strontium hafnium titanium oxide Sr3Hf2TiO9 (No. 164)
functional: r²SCAN
energy separation between the two highest valence bands: 0.00 eV